Task: estimate the HSE06 result for Ga on Zr's site next to Hf on Zr's site in monoclinic ZrO2 in P21/c (charge 0, spin 1/2, about C1 symmetry, nucleus: Zr with 7 O at 2.03 to 2.28 Å, 2.28 Å from the atom with the most spin) (remark: a lower, rearranged state exists).
Answer: Voronoi spin population of the atom -0.011 electrons, integrated s spin density inside the atomic PAW sphere -0.002 electrons, l = 1 component of the spin population in the atom's PAW sphere -0.001 electrons and d-projected spin magnetization within the atom's PAW sphere -0.008 electrons

Task: estimate the HSE06 result for the S_Si–Niᵢ complex in Si (+1 charge state, S = 1/2, symmetry close to C1).
Answer: sum of Ni atomic spin populations 0.27 electrons, sum of S atomic spin populations 0.06 electrons and sum of Si atomic spin populations 0.67 electrons

Task: estimate the r2SCAN on r2SCAN+rVV10 geometries result for an O atom (bonded to N of the surface; accepting an H bond from O) of reacted O3 (split into O2 (on Si) and H2NO (with NH2 from the slab, with no bond to the surface)) on amorphous Si₂N₂O slab with 1.7 NH₂/nm², 3.4 OH/nm² and 3.4 NH/nm² on its surface (surface coverage 0.85 nm⁻²) (remark: one small patch, and a learned potential made the glass; the surface is metastable, as it has a lower form; other products may be lower).
Answer: Bader charge on O in the ground state -0.39 e

Q: What does HISS give for a Ga vacancy near the interface between Al₂SiO₅ and GaN(0001) (d = 6.1 Å from interface 1 into GaN, (0001) Ga-face of GaN abutting Al₂SiO₅, NN: 4 N) (remark: one site in one model; the defect moves or rebonds away from this site; a broken-symmetry spin state; the same calculation in HSE06 missed its lab check)?
A: The disproportionation energy U_eff for 2 D^q → D^(q+1) + D^(q−1), q = +1 is 0.49 eV.

Q: What does ωB97M-V/SMD//B3LYP-D4 with no outer waters and a literature proton hydration energy give for H⁺ release in aqueous medium ([B(C₄H₄O₆)(OH)] + H₂O ⇄ [B(C₄H₄O₆)(OH)₂]⁻ + H⁺) (ligand, in any protonation state: L-tartrate) (remark: this method missed its lab check; the method's mean absolute error on like measurements is 4.1 log units)?
A: The acidity constant pK_a at 25 °C is -1.0 and the standard reaction Gibbs energy at 25 °C is -5.7 kJ mol⁻¹.

Task: estimate the binary-encounter-Bethe (BEB) theory on G0W0 levels//ωB97X-D3(BJ) result for gaseous AsMe2(tBu) (name: (tert-butyl)dimethylarsine) (remark: not checked against measurements).
Answer: total electron impact ionisation cross-section at 10 eV 0.409 Å², total electron impact ionisation cross-section at 12 eV 1.30 Å², total electron impact ionisation cross-section at 15 eV 3.68 Å², total electron impact ionisation cross-section at 20 eV 9.07 Å², total electron impact ionisation cross-section at 30 eV 16.5 Å² and total electron impact ionisation cross-section at 50 eV 22.1 Å²

Q: What does RPBE on rescaled r2SCAN geometries give for an unsupported 1.24-nm-thick nanosheet with (111) faces, made of Cu in Fm3̄m, cubic (6 atomic planes, ordered array of 9 Cl adatoms per nm² on the upper surface) (remark: not checked against measurements; the adsorbed atoms are so close that they probably repel and overlap)?
A: The adsorption energy per Cl atom relative to ½ Cl₂ (negative = bound, no ZPE) is -0.57 eV.

Task: estimate the r²SCAN result for the Sc_Hf–Cuᵢ complex in monoclinic HfO₂ in P2₁/c, monoclinic (net charge -2 e) (remark: such values missed their lab check, which had only other elements).
Answer: initial-state chemical shift of the hafnium 4f binding energy for one atom 3.1 Å from the centre of the defect, referenced to the perfect lattice -0.78 eV, initial-state chemical shift of the hafnium 4f binding energy for one atom 3.3 Å from the centre of the defect, referenced to the perfect lattice -0.30 eV, initial-state chemical shift of the hafnium 4f binding energy for one atom 3.6 Å from the centre of the defect, referenced to the perfect lattice -0.85 eV, initial-state chemical shift of the hafnium 4f binding energy for one atom 4.0 Å from the centre of the defect, referenced to the perfect lattice -0.59 eV, initial-state chemical shift of the hafnium 4f binding energy for one atom 5.6 Å from the centre of the defect, referenced to the perfect lattice -0.59 eV and initial-state chemical shift of the hafnium 4f binding energy for one atom 5.9 Å from the centre of the defect, referenced to the perfect lattice -0.57 eV